{"compound": "rock-salt ZrN", "space_group": "Fm-3m", "system": "point defect W_Zr", "method": "PBEsol", "remark": "not checked against measurements", "change in formation energy at a hydrostatic volume change of -1.5% [meV]": -113, "change in formation energy at a hydrostatic volume change of +1.5% [meV]": 110, "change in formation energy at -2% biaxial strain in the (001) plane [meV]": -259, "change in formation energy at +2% biaxial strain in the (001) plane [meV]": 226, "change in formation energy at -1% strain under uniaxial stress along [100] [meV]": -52, "change in formation energy at +1% strain under uniaxial stress along [100] [meV]": 48}
{"compound": "calcium fluoride CaF2", "space_group": "Fm-3m", "system": "point defect V_F, most favourable atomic arrangement for each defect charge", "method": "HSE06", "remark": "the supercell may bias an open shell's anisotropy; not checked against measurements", "change in formation energy at a hydrostatic volume change of -1.5% (charge 0) [meV]": 7, "change in formation energy at a hydrostatic volume change of +1.5% (charge 0) [meV]": -10, "change in formation energy at -2% biaxial strain in the (001) plane (charge 0) [meV]": 4, "change in formation energy at +2% biaxial strain in the (001) plane (charge 0) [meV]": -29, "change in formation energy at -1% strain under uniaxial stress along [110] (charge 0) [meV]": 2, "change in formation energy at +1% strain under uniaxial stress along [110] (charge 0) [meV]": -2}
{"compound": "4H-SiC", "system": "point defect Rh_i, most favourable atomic arrangement for each defect charge", "method": "HSE06", "remark": "not checked against measurements", "change in formation energy at a hydrostatic volume change of -1.5% (charge -1, Fermi level at the valence band top) [meV]": 372, "change in formation energy at a hydrostatic volume change of +1.5% (charge -1, Fermi level at the valence band top) [meV]": -356, "change in formation energy at -2% biaxial strain in the (001) plane (charge -1, Fermi level at the valence band top) [meV]": 745, "change in formation energy at +2% biaxial strain in the (001) plane (charge -1, Fermi level at the valence band top) [meV]": -958, "change in formation energy at -1% strain under uniaxial stress along [100] in the most favourable orientation (charge -1, Fermi level at the valence band top) [meV]": 98, "change in formation energy at +1% strain under uniaxial stress along [100] in the most favourable orientation (charge -1, Fermi level at the valence band top) [meV]": -211}
{"compound": "diamond cubic Si", "space_group": "Fd-3m", "system": "point defect Tc_i, most favourable atomic arrangement for each defect charge", "method": "HSE06", "change in formation energy at a hydrostatic volume change of -1.5% (charge 0) [meV]": 11, "change in formation energy at a hydrostatic volume change of +1.5% (charge 0) [meV]": -9, "change in formation energy at -2% biaxial strain in the (001) plane in the most favourable orientation (charge 0) [meV]": -20, "change in formation energy at +2% biaxial strain in the (001) plane in the most favourable orientation (charge 0) [meV]": -43, "change in formation energy at -1% strain under uniaxial stress along [110] in the most favourable orientation (charge 0) [meV]": -5, "change in formation energy at +1% strain under uniaxial stress along [110] in the most favourable orientation (charge 0) [meV]": -12}